DFT results

With HSE06 hybrid DFT, we obtain for O interstitial in amorphous In-Zn-O (In:Zn = 2:1) (at a site where it rests at charge 0 as a peroxide ion, with O bonded to In at 2.26 Å, In at 2.31 Å, In at 2.34 Å, and O bonded to In at 2.22 Å, In at 2.33 Å, Zn at 2.47 Å) (remark: a learned potential made the glass; not checked against measurements, and a related check on crystals missed; a single hole may be bound too weakly; one site in one model; includes a lasting rearrangement of the glass) an effective correlation energy U of -0.72 eV.